Simulation summary

Calculations on a vanadium atom occupying a B lattice site in c-BN (charge +1, spin 1/2, about D2d symmetry, nucleus: B with 4 N at 1.55 to 1.56 Å, 5.13 Å from the atom with the most spin, mean of 8 alike) with r2SCAN on HSE06 geometries (remark: in a test radical the isotropic part was over 25% off the all-electron value) yield an isotropic component of the boron-11 hyperfine interaction of 0.45 MHz and a b(¹¹B) (A∥ = a + 2b) of 0.17 MHz.

Calculations on the reactant complex (RC) for the ligand-exchange reaction Sn(C2H5)2(CH3)2 + Zn(C2H5)2 → Sn(C2H5)3(CH3) + Zn(C2H5)(CH3) in the gas phase (multiplicity = 1) with PBE0-D3(BJ)//ωB97X-D3(BJ) (remark: not checked against measurements) yield an enthalpy minus the summed enthalpies of the isolated reactants, all at 298 K of -14.0 kJ mol⁻¹.

Calculations on the reaction Hf(MeCp)2(NH)* → Hf(MeCp)2* + NH* on Hf/N-terminated HfN(100) with r2SCAN+rVV10//rev-vdW-DF2 (remark: the same calculation in rev-vdW-DF2 missed its lab check; an adsorbate's ring lies on the surface, and has nearly left its metal; the barrier may be far too high, as the path may not begin at the reactant's lowest pose) yield an activation energy from the adsorbed reactant of 2.28 eV.

With r2SCAN+rVV10, we obtain for TaCl5 on the bare titanium (0001) surface (coverage 0.84 per nm², reacted: split into TaCl3 (on Ti) and 2 × Cl (on Ti), 2 Ta-Cl bonds opened) (remark: this method missed its lab check; the slab's magnetism is unchecked; the slab's magnetism is probably much exaggerated; other products may be lower) an E_ads for reactive adsorption from the gas phase (negative if exothermic) of -7.28 eV.

Calculations on CH3C(O)2CHC(CH)O* + O* → CH3C(O)2CHC(C)O* + OH* on Rh(100) with rev-vdW-DF2 (remark: this method missed its lab check) yield a reaction barrier referenced to the separately adsorbed reactants of 1.05 eV.

Calculations on a defect pair of a Sc atom occupying a Mg lattice site and a Ga atom occupying a Mg lattice site in cubic MgO (Fm-3m, #225) (charge +1, spin 1/2, about C2v symmetry, nucleus: Sc with 6 O at 2.09 to 2.12 Å, part of the defect, 3.07 Å from the atom with the most spin) with r2SCAN on HSE06 geometries (remark: transition-metal guests' couplings missed their lab check; this charge is never the stable one) yield a scandium-45 isotropic hyperfine constant of 1.06 MHz and an anisotropic hyperfine constant b of ⁴⁵Sc (A∥ = a + 2b) of 0.44 MHz.

With r2SCAN ΔSCF on r2SCAN+rVV10 geometries, we obtain for a C atom (in C4H13HfN2O; bonded to 3 H and N; one of 4 alike) of the adsorbed product of the step O-Hf(NMe2)3* + H2O → O-Hf(NMe2)2(OH)* + HNMe2 (earlier: Hf(NMe2)4 binds at O-H and loses NMe2 as HNMe2) on hydroxylated h-La2O3(0001) with 10.0 OH nm⁻² (areal coverage of 0.83 per square nanometer) (remark: not checked against measurements; one of several forms of this termination; the surface is metastable, as it has a lower form; the product may have lower forms; a little less sure, as it converged slowly) a core-level C 1s binding-energy shift relative to C bonded to 3 H and N in gaseous Hf(NMe2)4, a mean over 8 such atoms of -1.95 eV and a ΔEFS for C 1s relative to C bonded to 3 H and N in gaseous Hf(NMe2)4, mean of 8 such atoms of -0.92 eV.

Calculations on Ru(CO)5(a) → Ru(CO)4(a) + CO(a) on hydrogen-precovered ruthenium (0001) at 7.5 H nm⁻² (surface cell area 1.59 nm²) with r2SCAN+rVV10//rev-vdW-DF2 (remark: the same calculation in rev-vdW-DF2 missed its lab check on clean surfaces' barriers; a ligand is bound by another atom than usual; it may split as it lands) yield an activation energy from the adsorbed reactant of 0.24 eV.

With r2SCAN ΔSCF on r2SCAN+rVV10 geometries, we obtain for a surface Ta atom (bonded to 5 N and H, and to C of the adsorbate; 0.7 Å below the adsorbate-free surface's top heavy atom; one of 2 alike) beside intact adsorbed GaMe3 on clean (100) facet of the cubic polymorph of TaN (distorted structure) (areal coverage of 0.65 per square nanometer) (remark: its lab check passed, but had no case like this; the thin slab distorts; the surface is metastable, as it has a lower form; the slab is probably too thin, so it may be 0.4 eV off) an EB(Ta 4f7/2) − EB(substrate Ta 4f7/2) of -0.06 eV, an initial-state part of BE(Ta 4f7/2) − BE(substrate Ta 4f7/2) of -0.14 eV and a final-state (screening) contribution to the Ta 4f7/2 binding energy shift from the substrate line of 0.08 eV.

With r2SCAN+rVV10, we obtain for acetylacetone (enol) adsorbed on α-quartz SiO2(10-10) with 7.6 vicinal silanols per nm² (not dissociated, surface concentration 0.76E14 cm-2) a Bader net charge on the adsorbed molecule or its fragments of 0.05 e and a ΔE_vac on adsorption of -0.82 eV.

Calculations on C on N's site next to C on N's site in wurtzite AlN (P63mc) (charge +1, spin 1/2, about Cs symmetry, nucleus: Al with 3 N at 1.86 to 1.91 Å and 1 C at 2.16 Å, 2.16 Å from the atom with the most spin, mean of 2 alike) with r2SCAN on HSE06 geometries (remark: this charge is never the stable one; the isotropic part lacks core polarization) yield a ²⁷Al isotropic hyperfine coupling constant of 74.2 MHz and a b(²⁷Al) = (A∥ − A_iso)/2 of 8.89 MHz.

Calculations on Nb on In's site in zinc-blende InP (F-43m) (net spin 1 μB at charge +1 and 2 μB at charge 0) with DD-r2SCAN (remark: such values missed their lab check) yield an emission FWHM at 0 K for electron capture in charge state +1 of 0.14 eV and a spectral width of the emission at T = 0 K (h⁺ capture, initial q = 0) of 0.14 eV.

With r2SCAN with spin–orbit coupling, we obtain for tetragonal Cu2LaSi2 (I4/mmm, #139) (remark: not checked against measurements) a combined area of the spin-up and spin-down Fermi surfaces of 20.1 Å⁻², a Fermi velocity averaged over the Fermi surface of 7.83 ×10⁵ m/s and a density of states at the Fermi level of 0.285 states/(eV atom).

Calculations on the reaction TiCl3(OAc)(g) → TiCl3(g) + OAc(g) with CCSD(T)//ωB97X-D3(BJ) (remark: not checked against measurements; some of this molecule's thresholds have a large triples correction) yield a bond strength (BDE, 0 K) of 4.33 eV.

Calculations on an O atom (bonded to 2 In and 1 Ga; 2.87 Å from the defect) at an O vacancy holding two H (charge 0; as two H on metals; the missing O was bonded to 4 In; nearest metals In at 2.1 Å, In at 2.2 Å, In at 2.3 Å, In at 2.4 Å and Ga at 3.2 Å) in amorphous indium gallium zinc oxide with an atomic ratio of In:Ga:Zn = 4:1:1 with HSE06 on r2SCAN geometries (remark: such values missed their lab check; a learned potential made the glass) yield a ¹⁷O NMR quadrupolar coupling parameter C_Q of 6.15 MHz.

Calculations on polar orthorhombic (Pca21) ZrO2 with Sr on 6.25% of the cation sites and Mo on 6.25% of the cation sites (stress-free, one quasi-random Zr28Sr2Mo2O64 cell, uniform polarization reversal through the tetragonal structure) with r²SCAN (remark: the same calculation in r2SCAN+rVV10 missed its lab check; probably an upper bound; real films switch at far lower fields) yield an intrinsic Ec from the steepest slope of the path (forward) of 7.8 MV/cm and a backward-switching intrinsic Ec, from the steepest gradient of the energy–polarization path of 9.6 MV/cm.